Simulation summary

As4 Cd2 Ge1 Si1 (I4̄) was studied in r²SCAN+rVV10, where its volume equals 24.3 Å³/atom.